SevenNet-l3i5 (machine-learned potential) run on HfCoSi (space group Pnma), Cd_{Hf}, 1/8 substitution finished: substitution energy = 2.4 eV
GGA-PBEsol run on MgHg2S3 (space group Imm2) finished: enthalpy of formation = -0.6 eV per atom